DFT results

Crystal & Symmetry & Theory & Result \\
\hline
RbF·2H₂O & Pmc2₁ & r2SCAN+SOC & r2SCAN+SOC band gap 5.83 eV \\
Fe₂NpSi₂ & I4/mmm & r²SCAN & shortest Fe–Si bond length 2.34 Å; shortest Np–Si bond length 3.09 Å \\
SrSbAs & P2₁/m & r2SCAN+rVV10 & electric field gradient (EFG) V_zz at strontium nuclei -0.55 ×10²¹ V/m²; EFG asymmetry parameter η at the Sr site 0.10; absolute value of the nuclear quadrupole coupling constant of strontium 4.09 MHz; highest pure quadrupole resonance frequency of strontium 0.681 MHz; electric field gradient (EFG) V_zz at antimony nuclei -39.6 ×10²¹ V/m²; EFG asymmetry parameter η at the Sb site 0.12 \\
K2La2SnS6 & C2/m & r2SCAN+rVV10 shifted to the HSE06 gap & static refractive index n(0) 2.21; high-frequency dielectric constant 4.88; real part of the complex refractive index at 589 nm 2.38; birefringence Δn at long wavelengths 0.183; Δn(589 nm) 0.284; photon energy at which the direct absorption coefficient reaches 1 μm⁻¹ 2.63 eV \\